{"formula": "InYZn", "sg": "Imm2", "xc": "DFT-r2SCAN", "formation energy [eV per atom]": -0.5}
{"formula": "AlCa₂Ni₃Si₄", "sg": "P4̄m2", "xc": "DFT-r2SCAN", "formation energy [eV per atom]": -0.6}
{"formula": "Bi₂In₂Pd₃", "sg": "R3̄m", "xc": "r²SCAN+rVV10", "formation energy [eV per atom]": -0.4}
{"formula": "AgAlAuSc", "sg": "F4̄3m", "xc": "DFT-r2SCAN", "formation energy [eV per atom]": -0.6}
{"formula": "GaNiRhTi", "sg": "I4̄m2", "xc": "DFT-r2SCAN", "formation energy [eV per atom]": -0.7}
{"formula": "AgPtSc", "sg": "Cmcm", "xc": "DFT-r2SCAN", "formation energy [eV per atom]": -0.8}
{"formula": "La2Mg4FeCu", "sg": "Amm2", "xc": "DFT-r2SCAN", "formation energy [eV per atom]": 0.0}
{"formula": "As₂P", "sg": "P1", "xc": "DFT-r2SCAN", "formation energy [eV per atom]": 0.1}